- hcp-Ru STGB (112̄1)[11̄00] with Al solute, substitutional at a Ru site 1.9 Å from the GB plane, one solute per 0.84 nm²: r2SCAN meta-GGA (remark: this method missed its lab check) energy change on moving the solute from a substitutional site in bulk Ru to the segregation site -0.32 eV